crystal & space group & method & lowest ω_opt(Γ) (< 0 if imaginary) [cm⁻¹] \\
\hline
MoIr₃Ni₂ & No. 12 & DFT (PBEsol) & 114.4 \\